We ran LAK on Pt2NiAl4 (space group R-3m) and found that its enthalpy of formation is -0.93 eV per atom.